At the r2SCAN+rVV10 on rev-vdW-DF2 geometries level, an ordered monolayer of the phosphonic acid C6H7O3P (R-PO(OH)2 → RPO3H* + H*, R = phenyl, H* on a surface anion) on uncoated Cu2O(111) substrate (4.84 molecules per nm², 3 per cell) (remark: this kind of calculation missed its lab check; such changes were mostly too negative; a non-stoichiometric surface may be more stable; not every molecule is bonded to the surface; protons moved, so the layer isn't quite the equation's product; includes a rearrangement of the surface) shows a change in work function on coating (the step in the vacuum level, with no band bending) of -1.51 eV.